{"formula": "Cd₃HgGe₂Te₈", "sg": "No. 5", "xc": "r2SCAN", "conduction-band effective mass [mₑ]": 0.17}
{"formula": "Ti4Rh4As3P", "sg": "P-43m", "xc": "vdW-DF3-opt2", "conduction-band effective mass [mₑ]": 0.62}
{"formula": "Sb₄Sc₃BiSe₆Te₆", "sg": "No. 6", "xc": "r2SCAN+D3(BJ)", "conduction-band effective mass [mₑ]": 0.25}
{"formula": "Mg₂CdHgZn₂Te₆", "sg": "No. 5", "xc": "PBEsol", "conduction-band effective mass [mₑ]": 0.09}
{"formula": "CaMgGe₄O₁₀", "sg": "No. 26", "xc": "PBEsol", "conduction-band effective mass [mₑ]": 0.31}
{"formula": "HfZrTi₂O₈", "sg": "No. 82", "xc": "r2SCAN", "conduction-band effective mass [mₑ]": 5.18}
{"formula": "Mo₂SSe₂Te", "sg": "No. 8", "case": "two-dimensional structure, 4 layers", "xc": "HISS", "remark": "doubtful", "conduction-band effective mass [mₑ]": 0.53}
{"formula": "Ba₂SrSb₂", "sg": "No. 164", "xc": "HSE06", "conduction-band effective mass [mₑ]": 0.39}
{"formula": "K2CdSnS4", "sg": "C2", "xc": "LDA", "conduction-band effective mass [mₑ]": 0.31}
{"formula": "Y₆S₃Te₂Se₄", "sg": "No. 1", "xc": "r2SCAN+D3(BJ)", "remark": "doubtful", "conduction-band effective mass [mₑ]": 0.71}
{"formula": "AsSeCl", "sg": "No. 12", "case": "two-dimensional structure, 1 layer", "xc": "PBEsol+D3", "remark": "doubtful", "conduction-band effective mass [mₑ]": 0.26}
{"formula": "BaAg₂SiSe₂Te₂", "sg": "No. 5", "xc": "r2SCAN", "conduction-band effective mass [mₑ]": 0.44}